DFT results

Compound, Case, Method, "Shortest interfacial N-Nb bond, adsorbate N to substrate Nb [Å]"
N-(trimethylsilyl)dimethylamine on clean Nb(110), "molecular adsorption, coverage 0.81 nm⁻²", rev-vdW-DF2, 2.49